Computed values

Crystal, Symmetry, System, Functional, Remark, Result
ordered AlP0.6As0.4, Cm, "(010) surface, 3.9 Å film", HISS, -, conduction band minimum below the vacuum level 3.48 eV
TiSnS3Se, Imm2, "Te substituting for Se, 1 in 6", DFT-PBEsol, -, density of electronic states g(E) within roughly 0.4 eV on either side of the Fermi level 0.288 states/eV per atom
CaAg2GeS4, I222, "(100) surface, 6.8 Å film", DFT-PBEsol, -, theoretical Eg (direct) 1.385 eV
WIrCo2, Cmcm, "(010) surface, 8.9 Å film", hybrid DFT (HSE06), -, theoretical energy band gap 0.00 eV
Ca4Co3NiO4, Fmmm, -, HISS, -, theoretical energy band gap 0.00 eV
CaB2N3H13, P21/c, "C-for-N substitution (site 3 of 3), 1 in 12", r²SCAN+D4, doubtful: it includes the strain energy of another functional's geometry, substitution energy 2.96 eV
V2Fe3Al, P4/mmm, -, DFT (r2SCAN), without LO-TO splitting, highest Γ-point phonon frequency 400 cm^-1
SrCl4, P-1, "(100) surface, 5.1 Å film", DFT-PBEsol, -, surface energy per unit area 0.14 J/m^2
BaMgBiF, P4/nmm, -, PBEsol+D3, -, CBM effective mass 0.33 m₀
Ca4In8O15N, P1, -, SOGGA11, -, maximum local spin moment 0.469 Bohr magnetons
Cu2CdSiSe2Te2, Fmm2, -, DD-r²SCANH+SOC, -, theoretical largest gap near EF 1.110 eV; theoretical HOMO-LUMO gap 1.110 eV
HgZn5S4Te2, R3, "P-for-S substitution (site 1 of 2), 1 in 8", DFT-PBEsol, -, substitution energy 1.76 eV
PbMn2Br6, C2/m, -, r²SCAN+D3(BJ), -, "lattice parameter along the a axis 16.82 Å; b 3.982 Å; lattice constant c 8.150 Å; volumetric mass density 4.921 g/cm^3; average distance from each atom to its closest neighbor 2.719 Å; ∠(a, c) of the conventional cell 99.96 degrees"
Ca4In3, R-3, "(11-20) surface, 14.5 Å film", DFT (r2SCAN), -, density of electronic states g(E) within roughly 0.2 eV on either side of the Fermi level 0.735 states/eV per atom
NbCu2, P6/mmm, "(10-11) surface, 10.5 Å film", WC, -, electron work function 4.29 eV
MgBi2, C2/m, "neutral Bi on the Mg site, 36-atom cell, Bi-rich", DFT-PBEsol, doubtful, defect formation energy 0.42 eV
Sc5GeS4, I4/m, "(110) surface, 11.7 Å film", DFT-PBEsol, -, density of electronic states g(E) within roughly 0.2 eV on either side of the Fermi level 0.478 states/eV per atom
BaMgAg2V2O8, P-3, -, WC, doubtful: it includes the strain energy of another functional's geometry, formation energy per atom -2.27 eV per atom
ordered Ga0.5Al0.5Bi, R3m, "neutral interstitial H atom, 28-atom cell, from the pure elements", hybrid DFT (HSE06), doubtful: it includes the strain energy of another functional's geometry, defect formation energy 1.31 eV
W2MoCrN4, P-6m2, "(11-20) surface, 5.6 Å film", r²SCAN+rVV10, -, electron work function 4.42 eV
MoAl5, P6322, "In-for-Mo substitution, 1 in 8", hybrid DFT (HSE06), -, density of electronic states g(E) within roughly 0.4 eV on either side of the Fermi level 0.231 states/eV per atom
Pd6CuAl2, Fmmm, "(100) surface, 8.0 Å film", r²SCAN+D3(BJ)-ATM, -, electron work function 4.75 eV
HfRhPdSn, F-43m, -, optB86b-vdW, -, density of electronic states g(E) within roughly 0.4 eV on either side of the Fermi level 0.586 states/eV per atom
Ag2AuGaF6, C2/m, "(010) surface, 12.8 Å film", hybrid DFT (HSE06), -, conduction band minimum below the vacuum level 4.30 eV